Calculations on CuNi3 in No. 44 with DFT-HSE06 yield a calculated bandgap of 0.0 eV.

Calculations on Fe replacing Mn in MgMnPt2 in No. 123 (1 out of 8) with DFT-PBEsol (remark: not the ground state) yield a unit cell dimension a of 4.093 angstrom, a c of 3.524 angstrom, an average of the 12 shortest interatomic distances from the doping site of 2.751 angstrom and a relative change in mean atomic volume of -0.304 %.

Calculations on K3ScF6 in C2/m with evGW0@PBEsol yield a calculated bandgap of 10.7 eV.

With MACE-MPA-0 (machine-learned potential), we obtain for MoTa2W2 in No. 166 (remark: without LO-TO splitting) a top zone-centre optical mode of 215 cm-1.

Calculations on AgTlO2 in R-3m with SevenNet-0 (machine-learned potential) yield an E_form of -0.5 eV/atom.

With r2SCAN+SOC, we obtain for Ag9Cu (101) in No. 83 (10.1 Å thick) (remark: doubtful: the cell, or its vacuum, may be too small for this result) a work function Φ of 4.0 eV.

Calculations on Na2ThF6 in P-31m with PET-MAD-S 1.6 (machine-learned potential) yield an E_form of -3.8 eV/atom.

Calculations on Te substituting for Sb (site 4 of 4) in In5Al3As4Sb4 in R3m (1 in 12) with DFT-r2SCAN (remark: doubtful) yield a substitution energy E_sub of 0.4 eV.

Calculations on In2MnO8Te in No. 65 with PET-OMat-S (machine-learned potential) (remark: without LO-TO splitting) yield a top zone-centre optical mode of 710 cm-1.

Calculations on Co3Rh2 (10-11) in No. 166 (4.5 Å thick) with DFT-PBEsol yield a net magnetization of 1.3 μ_B/atom.

Calculations on Hf2N4NbV (010) in No. 8 (4.7 Å thick) with DFT-r2SCAN yield a mean density of states in a window of roughly ±0.2 eV centred on EF of 0.489 states/eV per atom.

With DFT-r2SCAN, we obtain for Ag replacing Cu in CuNiSiSr in No. 187 (1 out of 8) a mean density of states in a window of roughly ±0.4 eV centred on EF of 0.465 states/eV per atom.

With DFT (LDA), we obtain for Pb replacing Nb in NbRh in No. 123 (1 out of 16) a mean density of states in a window of roughly ±0.4 eV centred on EF of 0.823 states/eV per atom.

With DFT-r2SCAN, we obtain for a neutral Hf vacancy in HfTaW2Si2 in Fmm2 (36-atom cell, from the pure elements) a formation energy of 2.4 eV.

With DFT-r2SCAN, we obtain for MoPt2 (001) in No. 71 (16.5 Å thick) a surface energy γ of 2.5 J/m².

With DFT-HSE06, we obtain for a neutral Se-site vacancy (site 2 of 4) in MoSe8TaW2 in No. 187 (36-atom supercell, elemental reference states) (remark: doubtful: it includes the strain energy of another functional's geometry) a formation energy of 3.4 eV.